We ran GGA-PBE on a WRh3(0001) slab [No. 194] (6.5-Å-thick slab) and found that its vacuum work function is 4.97 eV.
We ran DFT-LDA on an atomically thin sheet of NbSeTe [No. 186] (4 ML) (remark: doubtful) and found that its vacuum work function is 5.31 eV.
We ran r²SCAN on an ordered W0.5Mo0.5N(10-10) slab [No. 164] (9.8-Å-thick slab) and found that its vacuum work function is 4.29 eV.
When the (10-10) surface of delafossite CuInO2 [R-3m] (4.8 Å film) is calculated with GGA-PBE, the vacuum work function is 5.38 eV.